First-principles data

## Ti_In near the a-Al₂O₃/a-In₃GaZn₂O₈ interface, a-In₃GaZn₂O₈ side of interface 1, d = 2.3 Å
HISS results
remark: one site in one model; shallow levels aren't counted
thermodynamically stable charge state for all Fermi levels in the gap of amorphous In₃GaZn₂O₈: 1 e

## missing O atom near the interface of amorphous HfO₂ with amorphous In₃GaZn₂O₈, at a depth of 5.5 Å in amorphous HfO₂ from interface 1, 4-fold coordinated by Hf
DFT-r2SCAN results
remark: one site in one model; shallow levels aren't counted; a nearby site is lower; a lower state of another sort isn't counted; a lower structure may be missing
thermodynamically stable charge state for all Fermi levels in the gap of amorphous In₃GaZn₂O₈: 2 e